DFT results

CrTaO4 in No. 109 (+0.8% biaxial strain in the (110) plane) was studied in CHGNet 0.3.0 (machine-learned potential), where its ΔE vs. the undeformed cell equals 0.882 meV atom⁻¹ and its half-trace of the in-plane stress tensor (compression negative) equals 1.517 GPa.